Calculated properties

zinc tin telluride Zn2SnTe4 (I-4); HSE; energy of formation: -0.42 eV per atom
CdZn3Se3Te (P3m1); BEEF-vdW; energy of formation: -0.58 eV per atom